## amorphous Ga-Zn-O with Ga:Zn = 1:2, metal atom (of those within 4 Å) whose 1s level changes most at interstitial H (charge +1)
LAK ΔSCF on r2SCAN geometries results
remark: not checked against measurements; a learned potential made the glass; most sites include a lasting rearrangement of the glass
Ga 2p binding energy shift scatter (1σ, 10 sites where the selected atom is Ga): 0.25 eV

## amorphous InGaZnO₄ (a-InGaZnO₄), nearest metal to an H on metal at interstitial H (charge -1)
r2SCAN ΔSCF results
remark: not checked against measurements; a learned potential made the glass; some sites aren't minima in HSE06; some sites include a lasting rearrangement of the glass; most sites probably have a lower form
Ga 2p binding energy shift scatter (1σ, 18 sites where the selected atom is Ga): 0.24 eV